1. gaseous Bi(OMe)2, name: dimethoxobismuth: ωB97X-D3(BJ) Hirshfeld charge on the Bi atom 0.51 e, Hirshfeld charge on each methoxo ligand -0.26 e, Hirshfeld spin population on the Bi atom 0.87, Hirshfeld spin population on each methoxo ligand 0.07